DFT results

crystal & space group & functional & remark & mixing enthalpy with respect to C2/m Ag$_2$In$_2$GeO$_6$ and C2/m Ag$_2$Ga$_2$GeO$_6$ [meV/atom] \\
\hline
Ag2InGaGeO6 & C2 & optB86b-vdW & doubtful: it includes the strain energy of another functional's geometry & 12.60 \\